GeSb2Te4 (#160) by PBE (remark: doubtful: it includes the strain energy of another functional's geometry) → E_f -0.1 eV per atom; vs lab value: GeSb2Te4 (phase not stated): formation enthalpy = -92 kJ/mol
ordered Sc0.5Al0.5N (#122) by PBE (remark: doubtful: it includes the strain energy of another functional's geometry) → E_f -1.4 eV per atom